OFR2 predicts that Sc4IrAg2Zn (space group R-3m) (at 8 GPa) has a mean density of states in a window of roughly ±0.2 eV centred on E_F of 0.645 states/eV per atom. DFT-PBEsol predicts that pyrite PtN2 (under uniaxial strain of +1.5% in the [001] direction) has a strain energy of 4.651 meV atom⁻¹ and a longitudinal stress in uniaxial tension (+) or compression (−) of 10.56 GPa. DFT-PBEsol predicts that Ruddlesden-Popper Sr2TiO4 (space group I4/mmm) (+3% shear strain between [110] and [001]) (remark: doubtful) has a directionally averaged hole effective mass (harmonic mean) of 1.467 m_e. TASK predicts that hexagonal CdBrI (space group P63mc) (at 4 GPa) has a calculated minimum direct band gap of 3.751 eV. DFT (r2SCAN) gives PbO2 (space group Pnma) (-1.5% biaxial strain in the (010) plane) a strain energy of 3.942 meV atom⁻¹ and a mean in-plane normal stress in the tension-positive convention of -2.884 GPa. MACE-MPA-0 (machine-learned potential) predicts that rhombohedral VTiSc2O6 (space group R3) (remark: not the ground state) has a bulk modulus B_0 of 167 GPa. DFT-PBEsol predicts that tetragonal AlGa2P2As (space group I4/mmm) has a density of 4.923 g/cc, a mean NN distance of 2.530 Å, an a-axis lattice constant of 3.643 Å, a lattice parameter c of 15.42 Å and a Ga-site bond length averaged over the 6 nearest neighbours of 2.585 Å. DSH predicts that 8H-ZnS has a calculated band-gap energy of 3.8 eV. Experimentally, ZnS (P63mc) has a band gap of 3.83 eV (8H). DFT (r2SCAN) predicts that Mn4Pt2CuAg (space group C222) has a mean density of states in a window of roughly ±0.2 eV centred on E_F of 0.378 states/eV per atom and a largest atomic spin magnetic moment of 4.116 μ_B. DFT (r2SCAN) gives cubic Zn3Sn (space group Pm-3m) a ΔE_f of 0.2 eV per atom. hybrid DFT (HSE06) predicts that tetragonal Ga5AsSb4 (space group I-4) has an a-axis lattice constant of 9.553 Å, a lattice parameter c of 6.044 Å, a density of 5.482 g/cc, a mean NN distance of 2.564 Å, a d_min(Ga–first shell) of 2.485 Å and a distance from Ga to its farthest first-shell neighbor of 2.660 Å. GFN1-xTB (tight binding) gives TaNb6 (space group I4/mmm) a polycrystalline shear modulus in the Voigt-Reuss-Hill approximation of 42.07 GPa, a Hill Young's modulus E_H of 111.9 GPa, a c11 of 156.9 GPa, a c12 of 88.32 GPa, a c13 of 86.56 GPa and a c33 of 153.4 GPa. DFT (r2SCAN) predicts that trigonal MoNbCN (space group P3m1) has an a-axis lattice constant of 2.947 Å, a lattice parameter c of 11.46 Å, a density of 8.284 g/cc and a mean NN distance of 2.197 Å. DFT (r2SCAN) gives hexagonal MnAgS2 (space group P63/mmc) (remark: doubtful: it relaxed to a cell whose proportions differ from the given one's by over 8%) a calculated band-gap energy of 0.0 eV. DFT (LDA) gives trigonal IrK2F6 (space group P-3m1) a mean density of states in a window of roughly ±0.2 eV centred on E_F of 0.803 states/eV per atom, a spin polarization near the Fermi level of -95.39 % and a largest atomic spin magnetic moment of 0.482 μ_B. DFT-PBEsol gives orthorhombic Mo3WO8 (space group Immm) a mean density of states in a window of roughly ±0.4 eV centred on E_F of 0.302 states/eV per atom. PET-MAD-S 1.6 (machine-learned potential) gives monoclinic Ca2N2Br (space group C2/c) (remark: without LO-TO splitting) a highest optical phonon frequency at Γ of 1291 1/cm. DFT-PBEsol predicts that orthorhombic NiMnCo2Ru4 (space group Amm2) has a bulk modulus B_0 of 298 GPa. EAM (force field) predicts that monoclinic Al2NiCo3 (space group Cm) (remark: doubtful: it relaxed to a cell whose proportions differ from the given one's by over 8%) has an atomic volume of 13 Å3/atom. DFT (r2SCAN) gives tetragonal VO (space group P4/nmm) an a-axis lattice constant of 2.841 Å, a lattice parameter c of 4.383 Å, a density of 6.286 g/cc and a mean NN distance of 2.064 Å. In the lab, VO (Fm-3m) shows a density of 5.758 g/cm³. DFT (r2SCAN) gives CaPdSnGe (space group R3m) a ΔE_f of -0.5 eV per atom. DFT-PBEsol gives Hf6AlGaN2 (space group Amm2) (-0.8% uniaxial strain along [001]) a calculated band-gap energy of 0.0 eV. PET-MAD-S 1.6 (machine-learned potential) predicts that tetragonal AlIr3 (space group I4/mcm) ((001) biaxial strain, ε_∥ = +2%, ε_⊥ = 0) has a strain energy of 19.95 meV atom⁻¹ and a mean in-plane normal stress in the tension-positive convention of 10.85 GPa. LDA+SOC predicts that tetragonal RuSrO3 (space group I4/mcm) (at 3 GPa) has a total magnetic moment per atom of 0.2 μB/atom. Experimentally, RuSrO3 (GdFeO3-type orthorhombic perovskite, Pnma) at ambient pressure has a saturation moment per atom of 0.32 μB (approximate). DFT (r2SCAN) gives trigonal Al2WNb3C2 (space group P3m1) a c33 of 317.3 GPa, a c44 of 154.6 GPa, a Poisson's ratio (Hill) of 0.236, a polycrystalline longitudinal sound velocity of 6.752 km s⁻¹, a polycrystalline shear wave velocity of 3.970 km s⁻¹ and a Debye temperature Θ_D from the average sound velocity of 541.1 K. PBEsol+D3(BJ) gives trigonal Ga7InSe7S (space group P3m1) a directionally averaged hole effective mass (harmonic mean) of 0.268 m_e. optB88-vdW predicts that tetragonal FeTi2 (space group I4/mmm) has a mean density of states in a window of roughly ±0.2 eV centred on E_F of 1.160 states/eV per atom and a mean Fermi velocity ⟨v_F⟩ of 2.519 10⁵ m/s. hybrid DFT (HSE06) gives rhombohedral Gd4Rb3CsS8 (space group R-3m) (remark: without LO-TO splitting) a highest optical phonon frequency at Γ of 276 1/cm. hybrid DFT (HSE06) gives Ge3Sn2SeTe4 (space group Imm2) (+1% biaxial strain in the (001) plane) a distance from Te to its farthest first-shell neighbor of 3.410 Å and an ε_⊥ (normal to the (001) plane) of -0.731 %. DFT-PBEsol predicts that Nb5Mo3 (space group P4/mmm) has a reflectance at 589 nm of 58.32 %, an index of refraction n for 193 nm light of 0.932 and an extinction coefficient κ (λ = 193 nm) of 2.905. DFT-PBEsol predicts that orthorhombic TiUCsTe5 (space group Pmma) (ε_biax = +2.4% in the (001) plane) has an atomic volume of 33 Å3/atom. hybrid DFT (HSE06) predicts that Be2SnGeBi4 (space group I-4) (remark: doubtful: it includes the strain energy of another functional's geometry) has a ΔE_f of 0.2 eV per atom.